Computed values

HSE06 gives Ba$_{2}$LaTaO$_{6}$ (C2/m, no. 12) an ε(0) of 40.7. In experiments on Ba(La0.5Ta0.5)O3 (alloy), the static permittivity is 27.1 (ceramic, at 8.7 GHz).

r²SCANh predicts that BaTi$_{4}$O$_{9}$ (Pmmn, no. 59) has an ε(0) of 42.8. In the lab, BaTi4O9 (Pmmn) shows a static permittivity of 38 (ceramic, at 7 GHz).

r²SCANh gives Ag$_{2}$MgGeSe$_{4}$ (Pc, no. 7) an ε(0) of 8.6.

HSE06 gives CdTi2O5 (Cmcm) an ε(0) of 9.8.

r²SCAN0 predicts that Ba$_{2}$ZnTeO$_{6}$ (Fm$\bar{3}$m, no. 225) has an ε(0) of 16.8.

PBEsol predicts that InGeTe$_{3}$ (R$\bar{3}$, no. 148) has an ε(0) of 23.2.

r2SCAN gives NbO(PO4) (Cc) an ε(0) of 12.2.

r²SCAN+U, with HSE06's ε∞ gives Cr$_{3}$MoO$_{6}$ (R3, no. 146) an ε(0) of 10.8.

HSEsol predicts that Mg$_{2}$HgTe$_{3}$ (Cc, no. 9) has an ε(0) of 9.8.

HSE06 predicts that La$_{3}$Si$_{6}$N$_{11}$ (P4bm, no. 100) has an ε(0) of 13.4.

HSEsol gives CdInSbTe (R3m, no. 160) an ε(0) of 12.6.

r²SCANh gives chalcopyrite LiAlTe$_{2}$ an ε(0) of 7.5.

HSE06+D3 predicts that CuPt-type InGaP$_{2}$ has an ε(0) of 11.3.

r²SCANh predicts that KCaSiO$_{3}$(OH) (P2$_{1}$, no. 4) has an ε(0) of 9.1.

r²SCAN+U, with HSE06's ε∞ gives Fe$_{2}$WO$_{6}$ (Pbcn, no. 60) an ε(0) of 40.2.

r²SCANh predicts that Na$_{2}$Ti$_{6}$O$_{13}$ (C2/m, no. 12) has an ε(0) of 35.4.

r2SCAN gives CuZn$_{2}$InS$_{4}$ (Pmn2$_{1}$, no. 31) an ε(0) of 9.3.

r2SCAN predicts that CaGeO$_{3}$ (P$\bar{1}$, no. 2) has an ε(0) of 10.3. Experiment gives CaGeO3 (phase not stated) a static permittivity of 8.9 (ceramic, at 10 GHz).

r²SCANh gives Ca$_{4}$AsCl$_{5}$ (Cmmm, no. 65) an ε(0) of 8.3.

HSEsol gives CsMg$_{4}$P$_{3}$ (P4/mmm, no. 123) an ε(0) of 12.4.

r²SCANh gives Mg4TeSe2S (Pmn21) an ε(0) of 6.9.

r²SCANh predicts that Sr$_{3}$Sc$_{4}$O$_{9}$ (R3, no. 146) has an ε(0) of 29.4.

HSE06 predicts that Zn$_{3}$Ta$_{2}$O$_{8}$ (C2/c, no. 15) has an ε(0) of 13.3.

r²SCANh predicts that Li$_{3}$TaO$_{4}$ (P2/c, no. 13) has an ε(0) of 17.1.

r²SCAN, with HSE06's ε∞ predicts that Ca$_{3}$Fe$_{2}$Zr$_{2}$SiO$_{12}$ (I4$_{1}$/acd, no. 142) has an ε(0) of 14.4.

r²SCANh predicts that BiZrO$_{4}$ (P$\bar{1}$, no. 2) has an ε(0) of 28.4.

r²SCANh gives BaZnO2 (P3121) an ε(0) of 13.1.

r²SCANh predicts that ilmenite-type MgSnO$_{3}$ (R$\bar{3}$, no. 148) has an ε(0) of 9.7. When MgSnO3 (phase not stated) is measured, the static permittivity is 33 (ceramic, 293 K, at 1 MHz).

r2SCAN gives CsRb2Ho(PO4)2 (P-3m1) an ε(0) of 8.7.

r²SCANh predicts that AgScSe$_{2}$ (P$\bar{3}$m1, no. 164) has an ε(0) of 21.9.

r2SCAN gives SbB3O6 (C2) an ε(0) of 9.6.

r²SCANh gives AgAl$_{3}$As$_{2}$Te$_{2}$ (P$\bar{4}$m2, no. 115) an ε(0) of 9.4.